DFT results

K4AuI3 [Cmmm]; r2SCAN+rVV10; shear modulus of elasticity 7 GPa; elastic modulus (E) 18 GPa